Relaxed structures from a DFT study of a free-standing 0.78 nm thick (10-11) film of NbSi2 (P6222); 20 atomic layers, both faces Si-terminated and cut 0.67 Å above the next Si layer

They can include metastable forms, forms that only their symmetry keeps from distorting, and reference structures, such as a clean host or a free molecule. Many lattices were held, and may come from another functional.

A film (6 Nb and 14 Si atoms), relaxed in PBEsol:
20
Lattice="4.8062 0 0 2.4031 7.7937 0 0 0 22.1" pbc="T T F"
Si 3.686 4.47 7.587
Si 3.411 6.902 7.608
Si 4.835 1.628 8.279
Nb 1.248 3.915 8.723
Si 6.008 6.487 8.728
Nb 2.381 0.899 9.27
Si 3.626 3.17 9.818
Nb 3.629 5.763 9.98
Si 4.801 0.19 10.386
Si 1.158 2.437 11.005
Si 5.965 4.991 11.095
Si 4.801 7.238 11.714
Nb 3.629 1.665 12.12
Si 3.626 4.258 12.282
Nb 2.381 6.529 12.83
Si 1.202 0.941 13.372
Nb 1.248 3.512 13.377
Si 4.835 5.799 13.821
Si 3.411 0.526 14.492
Si 3.686 2.958 14.513

A film (6 Nb and 14 Si atoms), relaxed in r2SCAN:
20
Lattice="4.8062 0 0 2.4031 7.7937 0 0 0 22.1" pbc="T T F"
Si 2.839 6.114 7.195
Si 3.831 4.087 7.635
Si 4.821 1.685 8.251
Nb 1.37 3.893 8.738
Si 5.959 6.484 8.722
Nb 2.449 0.933 9.316
Si 3.74 3.117 9.92
Nb 3.695 5.764 9.889
Si 4.85 0.205 10.325
Si 1.229 2.433 11.018
Si 6.035 4.994 11.082
Si 4.85 7.223 11.775
Nb 3.695 1.663 12.211
Si 3.74 4.311 12.18
Nb 2.449 6.495 12.784
Si 1.153 0.944 13.378
Nb 1.37 3.534 13.362
Si 4.821 5.743 13.849
Si 3.831 3.34 14.465
Si 2.839 1.314 14.905
